hydrogenated amorphous silicon carbonitride (SiCN:H) with 39% H (modelled as Si36N22C28H54), reaction Si-CH3 + CH3OH → Si-OCH3 + CH4 of one molecule with one Si-CH3 bond, at one 1.86 Å bond picked as typical, with the attacked Si bonded to 3 N and 1 C, and the leaving C to 3 H and 1 Si at angles of 109°, 112° and 113° to the bond by transition-state theory on r²SCAN+rVV10 (remark: not checked against measurements; the glass is a bond-switching model; no tunnelling or back reaction) → common logarithm of the preexponential factor A in s⁻¹ (T = 900 °C, zero-point contribution included) 11.2
amorphous carbon-doped silicon oxide (SiCOH) with a methyl/Si molar ratio of two thirds (represented by Si27C18O45H54), reaction Si-O + NH3 → Si-NH2 + H-O of one molecule with one Si-O bond, at one 1.64 Å bond picked for a low transition state, with the attacked Si bonded to 3 O and 1 C, and the leaving O to 2 Si at an angle of 130° to the bond by transition-state theory on r²SCAN+rVV10 (remark: not checked against measurements; the glass is a bond-switching model; no tunnelling or back reaction) → common logarithm of the preexponential factor A in s⁻¹ (T = 25 °C, zero-point contribution included) 11.8, decadic logarithm of the rate coefficient in s⁻¹ for a molecule in the site neighbouring the bond at 400 °C 2.4, log10 per-bond rate (s⁻¹, equilibrated with 1 bar of gas, 400 °C) -2.9, common logarithm of the preexponential factor A in s⁻¹ (T = 400 °C, zero-point contribution included) 11.6, decadic logarithm of the rate coefficient in s⁻¹ for a molecule in the site neighbouring the bond at 900 °C 6.3, log10 per-bond rate (s⁻¹, equilibrated with 1 bar of gas, 900 °C) 0.6